Computed values

Re2MoTe6 (C2/m, No. 12), at a pressure of 4 GPa / rev-vdW-DF2 / calculated band-gap energy: 0.00 eV
MoSeTe (Pm, No. 6), biaxially strained by -1.5% in the (001) plane / DFT (LDA) / average DOS within approximately ±0.4 eV of the Fermi level: 0.324 states/eV per atom
MnPt2Al (Cmmm, No. 65) / DFT (LDA) (remark: not the ground state) / calculated band-gap energy: 0.00 eV
BaAg2Si (P6_3/mmc, No. 194) / hybrid DFT (HSE06) / average DOS within approximately ±0.2 eV of the Fermi level: 0.291 states/eV per atom
TaNb2Co2Al7 (Cm), +1.5% uniaxial strain along [010] / DFT (r2SCAN) / first-shell Ta bond distance (max.): 2.892 angstrom / mean ε_trans: -0.273 %
MgTiPd2 (Cmmm, No. 65) / DFT-PBEsol / average DOS within approximately ±0.2 eV of the Fermi level: 0.739 states/eV per atom
V2Au (C2/m, No. 12), biaxially strained by -0.5% in the (100) plane / mBEEF / average DOS within approximately ±0.2 eV of the Fermi level: 0.998 states/eV per atom
W2ReSSe5 (Cm, No. 8), biaxially strained by -1.5% in the (001) plane / rev-vdW-DF2 / average DOS within approximately ±0.2 eV of the Fermi level: 0.366 states/eV per atom / ΔE vs. the undeformed cell: 5.273 meV atom⁻¹ / ⟨σ_∥⟩ (tension positive): -2.852 GPa
Ti3Nb2Cr2 (C2/m, No. 12) / MACE-MPA-0 (machine-learned potential) (remark: without LO-TO splitting) / highest optical phonon frequency at Γ: 239 1/cm
Ga7P5Sb2 (R3m, No. 160), biaxially strained by -0.75% in the (10-10) plane / DFT-PBEsol / unit cell dimension a: 3.991 angstrom / length of lattice vector c: 67.93 angstrom / theoretical density: 4.746 g cm⁻³ / avg. NN distance r_NN: 2.377 angstrom / shortest P nearest-neighbour distance: 2.327 angstrom / first-shell P bond distance (max.): 2.411 angstrom
La2NSeF (C2/m, No. 12) / M06-HF / calculated band-gap energy: 7.94 eV
TaWMo2C4 (P3m1, No. 156), at a pressure of 1.5 GPa / DFT (LDA) / average DOS within approximately ±0.2 eV of the Fermi level: 0.347 states/eV per atom